Al3Ga4P3Sb4 in R3m, +1.6% biaxial strain in the (0001) plane, other dimensions held / r2SCAN / E_strain: 5.899 meV per atom / ⟨σ_∥⟩ (tension positive): 2.336 GPa
Mg2Sn3Se2Te3 in Immm, -1.5% biaxial strain in the (001) plane / r2SCAN / E_strain: 4.144 meV per atom / ⟨σ_∥⟩ (tension positive): -1.584 GPa
RhSb2 in P21/c, +2.4% uniaxial strain along [100] / r2SCAN / E_strain: 6.021 meV per atom / tension-positive uniaxial stress: 3.696 GPa
TiS3 in P21/m, +3.6% shear strain between [100] and [010] / r2SCAN+D3(BJ) / E_strain: 2.648 meV per atom / tangential stress: 1.288 GPa
La5As4Bi in I4/mmm, -3% uniaxial strain along [110] / SevenNet-0 (machine-learned potential) / E_strain: 11.14 meV per atom / tension-positive uniaxial stress: -4.026 GPa
BiInHg2Sr in C2/m, +1% biaxial strain in the (010) plane / vdW-DF / E_strain: 0.949 meV per atom / ⟨σ_∥⟩ (tension positive): 0.366 GPa
Ni3Pt5Fe2 in C2/m, -1% uniaxial strain along [010] / MACE-MPA-0 (machine-learned potential) / E_strain: 0.531 meV per atom / tension-positive uniaxial stress: -1.238 GPa
ordered Mo0.5W0.5N2 in P-6m2, +1% biaxial strain in the (11-20) plane / CHGNet 0.3.0 (machine-learned potential) / E_strain: 1.976 meV per atom / ⟨σ_∥⟩ (tension positive): 3.118 GPa
Ag3P11 in Cm, -4.5% biaxial strain in the (001) plane / r2SCAN (remark: doubtful) / E_strain: 35.11 meV per atom
Cu5AgNi in R3m, +1% biaxial strain in the (0001) plane / EAM (force field) / E_strain: 1.394 meV per atom / ⟨σ_∥⟩ (tension positive): 1.692 GPa
epsilon-nickel nitride, -2% uniaxial strain along [11-20] / PET-MAD-S 1.6 (machine-learned potential) / E_strain: 2.306 meV per atom / tension-positive uniaxial stress: -3.832 GPa
ordered Cd0.25Hg0.75S0.5Te0.5 in R3m, +2% uniaxial strain along [1-100] / MS-PBEl / E_strain: 1.312 meV per atom / tension-positive uniaxial stress: 0.763 GPa
A15 V3Ge in Pm-3n, +1.5% uniaxial strain along [110], other dimensions held / PET-OMAD-S (machine-learned potential) / E_strain: 2.323 meV per atom / tension-positive uniaxial stress: 3.780 GPa
hexagonal-diamond germanium, +1.5% biaxial strain in the (11-20) plane / MS-PBEl (remark: doubtful: the result may have an error that comes from the set-up or the analysis) / E_strain: 9.456 meV per atom
BiNbO4 (bismuth niobate) in Cmc21, -2% uniaxial strain along [100] / PET-OMat-S (machine-learned potential) / E_strain: 4.329 meV per atom / tension-positive uniaxial stress: -4.504 GPa
bismite (bismuth oxide), +4.5% biaxial strain in the (001) plane, other dimensions held / SevenNet-l3i5 (machine-learned potential) / E_strain: 18.15 meV per atom / ⟨σ_∥⟩ (tension positive): 3.142 GPa
AuAgPt6 in P4/mmm, -1.5% biaxial strain in the (001) plane / PBEsol (remark: doubtful) / E_strain: 5.552 meV per atom
BiSb3SeTe5, 2D sheet, +2% uniaxial strain in its plane, at right angles to a shortest lattice vector / MACE-MPA-0 (machine-learned potential) / E_strain: 1.627 meV per atom / σ_2D (uniaxial, tensile positive): 0.810 N/m
Zn6MgSe5Te2 in R3m, +0.8% biaxial strain in the (0001) plane / PET-OMAD-S (machine-learned potential) / E_strain: 1.024 meV per atom / ⟨σ_∥⟩ (tension positive): 0.830 GPa
CuAgPS4 in I-4, -1.5% biaxial strain in the (001) plane / MACE-MPA-0 (machine-learned potential) / E_strain: 0.629 meV per atom / ⟨σ_∥⟩ (tension positive): -0.304 GPa
Sn2Ge2Si3 in R3m, +1.6% biaxial strain in the (0001) plane, other dimensions held / GFN1-xTB (tight binding) / E_strain: 5.202 meV per atom / ⟨σ_∥⟩ (tension positive): 1.957 GPa
ZnSnPb5Se7 in R3m, +1% uniaxial strain along [0001] / GFN1-xTB (tight binding) / E_strain: 0.289 meV per atom / tension-positive uniaxial stress: 0.361 GPa
HgPb5S6 in C2/m, +1.6% biaxial strain in the (001) plane / r2SCAN / E_strain: 2.876 meV per atom / ⟨σ_∥⟩ (tension positive): 1.127 GPa
rock-salt cobalt(II) oxide, -1.6% biaxial strain in the (110) plane / rigid-ion Morse (force field) (remark: not the ground state) / E_strain: 5.104 meV per atom / ⟨σ_∥⟩ (tension positive): -5.461 GPa
MgFe2MnN in P4/mmm, +1% biaxial strain in the (001) plane / MACE-MPA-0 (machine-learned potential) / E_strain: 2.268 meV per atom / ⟨σ_∥⟩ (tension positive): 3.037 GPa
ordered MgSn0.75Ge0.25As2 in P1, +2% uniaxial strain along [001], other dimensions held / PET-OMat-S (machine-learned potential) / E_strain: 2.457 meV per atom / tension-positive uniaxial stress: 1.410 GPa
A15 AuV3 in Pm-3n, +2% uniaxial strain along [110], other dimensions held / CHGNet 0.3.0 (machine-learned potential) / E_strain: 5.617 meV per atom / tension-positive uniaxial stress: 5.848 GPa
ordered Sb2S1.5SeTe0.5 in P3m1, -0.75% uniaxial strain along [1-100] / r2SCAN+D3(BJ) / E_strain: 0.350 meV per atom / tension-positive uniaxial stress: -0.531 GPa
Li6PO5I in F-43m, +2% biaxial strain in the (001) plane / MS0 / E_strain: 2.302 meV per atom / ⟨σ_∥⟩ (tension positive): 2.484 GPa
TaSnO3 in C2, +1.6% biaxial strain in the (100) plane / r2SCAN / E_strain: 2.351 meV per atom / ⟨σ_∥⟩ (tension positive): 1.623 GPa
Ta2HfC in Cmmm, +1% uniaxial strain along [100] / PET-MAD-S 1.6 (machine-learned potential) / E_strain: 1.206 meV per atom / tension-positive uniaxial stress: 2.478 GPa
K3SeO4F in I4/mcm, +0.75% shear strain between [100] and [001] / PET-OMat-S (machine-learned potential) / E_strain: 0.061 meV per atom / tangential stress: 0.143 GPa